## V2Ir3Zn (space group P4/mmm)
LDA results
mean density of states in a window of roughly ±0.2 eV centred on E_F: 0.903 states/eV per atom

## hexagonal Mn₆Bi₂P (space group P-62m)
GGA-PBEsol results
remark: doubtful: it relaxed to a cell whose proportions differ from the given one's by over 8%
mean density of states in a window of roughly ±0.2 eV centred on E_F: 0.647 states/eV per atom
spin polarization P close to the Fermi level: -39.20 %
highest spin magnetic moment among all atomic sites: 2.952 Bohr magnetons

## monoclinic TlKIn₂O₂ (space group Cm)
GGA-PBEsol results
mean density of states in a window of roughly ±0.2 eV centred on E_F: 0.133 states/eV per atom

## tetragonal Pd₈SeS (space group P-4), -1.6% uniaxial strain parallel to [100]
BEEF-vdW results
mean density of states in a window of roughly ±0.2 eV centred on E_F: 0.499 states/eV per atom